Calculations on wurtzite-structure AlN with 8.33% of its cation sites occupied by Sc ((0001) film, biaxial strain ε = +1%, one Al44Sc4N48 quasirandom cell, no domain walls) with GGA-PBEsol (remark: not checked against measurements) yield a piezoelectric charge constant d33,f of a clamped film, perpendicular to the film plane of 7.58 pm/V.

Calculations on indium-doped ZrO2 in the polar Pca2_1 phase, In on 6.25% of cation sites with compensating V_O on 1.56% of O sites (one Zr30In2O63 quasi-random supercell as a single-domain (111) film, equibiaxial strain of 0%, Voigt axes set with 1 on the long axis and 3 on the polarization vector counted from the fluorite structure) with r2SCAN+rVV10 (remark: not checked against measurements) yield a piezoelectric charge constant d33,f of a clamped film, perpendicular to the film plane of -2.00 pm/V.

Calculations on wurtzite ZnO with Cd on 25% of the cation sites ((0001) film at +3% biaxial strain, one quasi-random Zn36Cd12O48 cell, single domain) with GGA-PBEsol (remark: the same calculation in r2SCAN+rVV10 missed its lab check; the gap is narrow, which makes responses unsure) yield a piezoelectric charge constant d33,f of a clamped film, perpendicular to the film plane of 14.55 pm/V.

Calculations on the polar o-phase of ZrO2 (space group Pca2_1) doped with Mo at 12.5% of cation sites and charge-balanced by vacancies on 6.25% of cation sites (no applied stress, random alloy modelled by one Zr26Mo4O64 SQS, single-domain, axis convention: 1 the longest axis, 3 parallel to P on the fluorite-referenced branch) with r2SCAN+rVV10 (remark: not checked against measurements; functionals disagree widely) yield a d33,f piezo coefficient of a clamped thin film (c-axis direction) of -5.18 pm/V.

Calculations on wurtzite-structure AlN with 16.7% of its cation sites occupied by Gd ((0001) film, biaxial strain ε = -3%, one Al40Gd8N48 quasirandom cell, no domain walls) with r2SCAN+rVV10 (remark: this method missed its lab check) yield a piezoelectric charge constant d33,f of a clamped film, perpendicular to the film plane of 2.79 pm/V.

With r2SCAN+rVV10, we obtain for wurtzite-structure GaN with 33.3% of its cation sites occupied by Y ((0001) film, biaxial strain ε = +1%, one Ga32Y16N48 quasirandom cell, no domain walls) (remark: this method missed its lab check) a piezoelectric charge constant d33,f of a clamped film, perpendicular to the film plane of 9.82 pm/V.

With r2SCAN+rVV10, we obtain for Hf-doped wurtzite Al0.75Sc0.25N with Hf on 6.25% of cation sites and charge-compensating vacancies on 2.08% of cation sites ((0001) film, biaxial strain ε = 0%, one Al32Sc12Hf3N48 quasirandom cell, no domain walls) (remark: this method missed its lab check) a piezoelectric charge constant d33,f of a clamped film, perpendicular to the film plane of 12.39 pm/V.

Calculations on wurtzite-structure AlN with 41.7% of its cation sites occupied by Sc ((0001) film, biaxial strain ε = +3%, one Al28Sc20N48 quasirandom cell, no domain walls) with r²SCAN (remark: not checked against measurements; functionals disagree widely) yield a piezoelectric charge constant d33,f of a clamped film, perpendicular to the film plane of 37.50 pm/V.

With LDA, we obtain for polar orthorhombic (Pca21) Hf0.5Zr0.5O2 ((001) film at -1% biaxial strain, one quasi-random Hf16Zr16O64 cell, single domain, axis 1 the long one and 3 along the polarization as counted from fluorite) (remark: not checked against measurements) a piezoelectric charge constant d33,f of a clamped film, perpendicular to the film plane of -3.30 pm/V.

Calculations on O-deficient orthorhombic Pca2_1 ZrO2 with uncompensated vacancies on 3.12% of the O sites (single-domain (111)-oriented film, 0% biaxial strain, Zr32O62 supercell, axis 1 along the long axis, axis 3 along the polarization referenced to fluorite) with GGA-PBEsol (remark: not checked against measurements) yield a piezoelectric charge constant d33,f of a clamped film, perpendicular to the film plane of -2.04 pm/V.

With LDA, we obtain for polar orthorhombic (Pca21) ZrO2 with Ca on 3.12% of the cation sites and compensating vacancies on 1.56% of the O sites ((111) film at -1% biaxial strain, one quasi-random Zr31CaO63 cell, single domain, axis 1 the long one and 3 along the polarization as counted from fluorite) (remark: not checked against measurements) a piezoelectric charge constant d33,f of a clamped film, perpendicular to the film plane of -2.75 pm/V.

Calculations on polar orthorhombic (Pca21) Hf0.5Zr0.5O2 with Al on 6.25% of the cation sites, Y on 6.25% of the cation sites and compensating vacancies on 3.12% of the O sites (stress-free, one quasi-random Hf14Zr14Al2Y2O62 cell, single domain, axis 1 the long one and 3 along the polarization as counted from fluorite) with LDA (remark: not checked against measurements) yield a d33,f piezo coefficient of a clamped thin film (c-axis direction) of -8.63 pm/V.